vdW-DF2 gives the Mg2Ga(0001) surface [P63/mmc] (film 14.4 angstroms in thickness) a work function of 3.84 eV. DFT-PBEsol gives the YbCuSb(11-20) surface [P63mc] (film 8.9 angstroms in thickness) a work function of 3.48 eV. Experiment gives V2O3 (R-3c) a work function of 4.9 eV (average for clean surface). TM predicts that the (10-11) surface of corundum-type V2O3 [R-3c] (7.9 Å film) (remark: doubtful) has a work function of 4.01 eV. DFT-PBEsol gives the FeAs4(0 0 1) surface [C2/m] (film 4.6 angstroms in thickness) a work function of 4.66 eV.